First-principles data

monoclinic HfO2 (P21/c), Si on Hf's site next to Zr on Hf's site, charge +1, spin 1/2, about C1 symmetry, nucleus: O with 1 Si at 1.78 Å, 1 Hf at 2.39 Å and 1 Zr at 2.52 Å, 2.18 Å from the atom with the most spin
functional: DFT-HSE06
principal ¹⁷O hyperfine value (smallest in size): 11.7 MHz
principal ¹⁷O hyperfine value (middle in size): 12.0 MHz
principal ¹⁷O hyperfine value (largest in size): -209 MHz
core-polarization part of the isotropic ¹⁷O hyperfine coupling: 63.3 MHz

c-In2O3, In-site Ir, charge +3, spin 3/2, on the In site with 6 O at a mean 2.18 Å, about S6 symmetry, nucleus: O with 4 In at 2.09 to 2.29 Å, 4.02 Å from the atom with the most spin, mean of 6 alike
functional: DFT-HSE06
principal ¹⁷O hyperfine value (smallest in size): -0.30 MHz
principal ¹⁷O hyperfine value (middle in size): -2.15 MHz
principal ¹⁷O hyperfine value (largest in size): -4.91 MHz
core-polarization part of the isotropic ¹⁷O hyperfine coupling: 1.83 MHz

alpha-Al2O3 (R-3c), Ca on Al's site next to Zr on Al's site, charge -1, spin 1/2, about C3 symmetry, nucleus: O with 2 Al at 1.81 to 1.82 Å, 1 Zr at 2.14 Å and 1 Ca at 2.29 Å, 2.14 Å from the atom with the most spin, mean of 3 alike
functional: DFT-HSE06
principal ¹⁷O hyperfine value (smallest in size): 1.45 MHz
principal ¹⁷O hyperfine value (middle in size): 1.86 MHz
principal ¹⁷O hyperfine value (largest in size): -7.33 MHz
core-polarization part of the isotropic ¹⁷O hyperfine coupling: 1.45 MHz

monoclinic O2Zr, pair made of Zr-site Hf and Zr-site Nb, charge -1, spin 1, about C1 symmetry, nucleus: O with 2 Zr at 2.14 to 2.23 Å, 1 Hf at 2.19 Å and 1 Nb at 2.23 Å, 2.23 Å from the atom with the most spin
functional: DFT-HSE06
principal ¹⁷O hyperfine value (smallest in size): 1.49 MHz
principal ¹⁷O hyperfine value (middle in size): -1.76 MHz
principal ¹⁷O hyperfine value (largest in size): 4.60 MHz
core-polarization part of the isotropic ¹⁷O hyperfine coupling: 1.09 MHz

rutile GeO2, Ge-site Ir, charge 0, spin 1/2, about D2h symmetry, nucleus: O with 3 Ge at 1.88 to 1.91 Å, 3.93 Å from the atom with the most spin, mean of 8 alike
functional: DFT-HSE06
principal ¹⁷O hyperfine value (smallest in size): -0.31 MHz
principal ¹⁷O hyperfine value (middle in size): -0.35 MHz
principal ¹⁷O hyperfine value (largest in size): -1.78 MHz
core-polarization part of the isotropic ¹⁷O hyperfine coupling: 0.23 MHz

HfZrO4 (Pc), La on Hf's site next to W on Hf's site, polar orthorhombic phase, Hf and Zr in alternate (001) planes, charge -1, spin 1, about C1 symmetry, nucleus: O with 2 Zr at 2.08 to 2.34 Å, 1 W at 2.12 Å, 1 Hf at 2.21 Å and 1 O at 2.39 Å, 2.12 Å from the atom with the most spin
functional: DFT-HSE06
principal ¹⁷O hyperfine value (smallest in size): 0.27 MHz
principal ¹⁷O hyperfine value (middle in size): -2.92 MHz
principal ¹⁷O hyperfine value (largest in size): 5.67 MHz
core-polarization part of the isotropic ¹⁷O hyperfine coupling: 0.87 MHz

MgO (#225), pair made of Mg-site Na and the O vacancy, charge 0, spin 1/2, about C4v symmetry, nucleus: O with 6 Mg at 2.09 to 2.13 Å, 2.09 Å from the atom with the most spin, mean of 4 alike
functional: DFT-HSE06
principal ¹⁷O hyperfine value (smallest in size): -14.5 MHz
principal ¹⁷O hyperfine value (middle in size): -14.5 MHz
principal ¹⁷O hyperfine value (largest in size): -24.4 MHz
core-polarization part of the isotropic ¹⁷O hyperfine coupling: 2.33 MHz

C-type O3Y2, Y-site Ni, charge -1, spin 1, on the Y site with 6 O at a mean 2.28 Å, about S6 symmetry, nucleus: O with 3 Y at 2.22 to 2.29 Å and 1 Ni at 2.24 Å, 2.24 Å from the atom with the most spin, mean of 6 alike
functional: DFT-HSE06
principal ¹⁷O hyperfine value (smallest in size): -9.56 MHz
principal ¹⁷O hyperfine value (middle in size): -9.59 MHz
principal ¹⁷O hyperfine value (largest in size): -20.6 MHz
core-polarization part of the isotropic ¹⁷O hyperfine coupling: 2.29 MHz

rutile O2Ti, Ti-site Pd, charge +1, spin 1/2, about C1 symmetry, nucleus: O with 1 Pd at 1.94 Å and 2 Ti at 2.16 to 2.19 Å, with the most spin
functional: DFT-HSE06
remark: a lower, rearranged state exists
principal ¹⁷O hyperfine value (smallest in size): 63.9 MHz
principal ¹⁷O hyperfine value (middle in size): 74.8 MHz
principal ¹⁷O hyperfine value (largest in size): -301 MHz
core-polarization part of the isotropic ¹⁷O hyperfine coupling: 110 MHz

monoclinic Ga2O3, pair made of Ga-site Be and Ga-site Ge, charge +1, spin 1/2, on the Ga site with 4 O at a mean 1.84 Å and the Ga site with 4 O at a mean 1.84 Å, about C1 symmetry, nucleus: O with 1 Be at 1.60 Å and 2 Ga at 1.84 to 1.95 Å, 2.65 Å from the atom with the most spin
functional: DFT-HSE06
principal ¹⁷O hyperfine value (smallest in size): 0.80 MHz
principal ¹⁷O hyperfine value (middle in size): 0.98 MHz
principal ¹⁷O hyperfine value (largest in size): -15.2 MHz
core-polarization part of the isotropic ¹⁷O hyperfine coupling: 4.27 MHz

wurtzite ZnO (P63mc), Ag on Zn's site next to N on O's site, charge 0, spin 1, about C1 symmetry, nucleus: O with 3 Zn at 1.94 to 1.95 Å and 1 Ag at 2.23 Å, 3.46 Å from the atom with the most spin
functional: DFT-HSE06
remark: the ground state is unsure
principal ¹⁷O hyperfine value (smallest in size): -1.65 MHz
principal ¹⁷O hyperfine value (middle in size): -3.77 MHz
principal ¹⁷O hyperfine value (largest in size): -16.8 MHz
core-polarization part of the isotropic ¹⁷O hyperfine coupling: 4.63 MHz

α-quartz SiO2 (P3221), Ga on Si's site next to S on O's site, charge 0, spin 1/2, about C1 symmetry, nucleus: O with 1 Si at 1.59 Å and 1 Ga at 1.79 Å, 2.89 Å from the atom with the most spin
functional: DFT-HSE06
principal ¹⁷O hyperfine value (smallest in size): -6.17 MHz
principal ¹⁷O hyperfine value (middle in size): -6.38 MHz
principal ¹⁷O hyperfine value (largest in size): -30.2 MHz
core-polarization part of the isotropic ¹⁷O hyperfine coupling: 6.26 MHz

GaInO4Zn (#10), pair made of In-site W and Zn on the Ga site, Ga and Zn ordered in rows, charge +1, spin 1/2, on the In site with 6 O at a mean 2.19 Å, about C1 symmetry, nucleus: O with 1 W at 1.99 Å, 1 Zn at 2.07 Å and 2 In at 2.23 Å, 1.99 Å from the atom with the most spin
functional: DFT-HSE06
principal ¹⁷O hyperfine value (smallest in size): 3.87 MHz
principal ¹⁷O hyperfine value (middle in size): 4.27 MHz
principal ¹⁷O hyperfine value (largest in size): -14.1 MHz
core-polarization part of the isotropic ¹⁷O hyperfine coupling: 2.75 MHz

A-La2O3, La-site Bi, charge +1, spin 1/2, about C3v symmetry, nucleus: O with 1 Bi at 2.14 Å and 3 La at 2.48 to 2.61 Å, with the most spin, mean of 3 alike
functional: DFT-HSE06
remark: this charge is never the stable one
principal ¹⁷O hyperfine value (smallest in size): -0.69 MHz
principal ¹⁷O hyperfine value (middle in size): -1.44 MHz
principal ¹⁷O hyperfine value (largest in size): -96.6 MHz
core-polarization part of the isotropic ¹⁷O hyperfine coupling: 27.4 MHz

HfSiO4 (I41/amd), vanadium (V, which isn't a vacancy) on Hf's site, charge -2, spin 3/2, about C2v symmetry, nucleus: O with 1 Si at 1.60 Å, 1 V at 2.12 Å and 1 Hf at 2.16 Å, 2.12 Å from the atom with the most spin, mean of 2 alike
functional: DFT-HSE06
principal ¹⁷O hyperfine value (smallest in size): 3.92 MHz
principal ¹⁷O hyperfine value (middle in size): 4.04 MHz
principal ¹⁷O hyperfine value (largest in size): 4.51 MHz
core-polarization part of the isotropic ¹⁷O hyperfine coupling: 0.01 MHz